Simulation summary

KAcPb2Se4 (I4/mmm, tetragonal); TASK; electron effective mass m* 0.20 mₑ
CdAsO2Cl (P21/m, monoclinic); r²SCAN; average of the 4 shortest interatomic distances from the As site 1.942 angstrom